Formula, Space group, Case, Method, Remark, Formation energy [eV]
MgY3Cu8, Cm, "neutral missing Y atom (next to 12 Cu, 1 Mg and 3 Y), 36-atom cell, chemical potentials of the pure elements", r²SCAN+D3(BJ)-ATM, doubtful: it includes the strain energy of another functional's geometry, 1.04